First-principles data

According to DFT-r2SCAN, NbMo2 (I4/mmm) has a lowest principal value of ρe-ph at room temperature from the r2SCAN functional of 4.26 micro-ohm cm, a r2SCAN electrical resistivity anisotropy ratio (max/min) of 1.21, a phonon-limited resistivity at 77 K from the Ziman formula (r2SCAN) of 0.48 micro-ohm cm, a phonon-limited (1/ρ)(dρ/dT) at room temperature from r2SCAN of 0.383 % per K, an electron transport lifetime τtr at room temperature (Drude model, r2SCAN) of 20.4 fs and a plasma energy ħω_p (r2SCAN) of 7.27 eV.
At the DFT-r2SCAN level, CsZnBr₃ (No. 160) shows a theoretical density of 4.01 g/cm3, an energy above the lowest-energy combination of other phases of 61 meV per atom and an energy of cohesion of 2.66 eV per atom.
According to DFT-r2SCAN, Rb₂AgYF₆ (No. 87) has a formation energy from the elements of -3.2 eV per atom.
According to DFT-HSE06, RbYTe₂ (No. 194) has a cell volume per atom of 38 Å³/atom.